{"compound": "InGaZnO4 (amorphous, low density, 5.24 g/cm³)", "system": "O atom (bonded to 2 Ga and 1 Zn at 1.81 to 1.99 Å), sample 4, generated by quenching, no defect introduced", "method": "r2SCAN with semicore states", "remark": "such values missed their lab check; a learned potential made the glass", "¹⁷O quadrupolar coupling constant C_Q [MHz]": 5.01}